| compound | symmetry | case | functional | energy of substitution [eV] |
|---|---|---|---|---|
| Zr3Pd3Zn2Al | Cm | Ga substituting for Zn, 1 in 12 | DFT (r2SCAN) | -0.62 |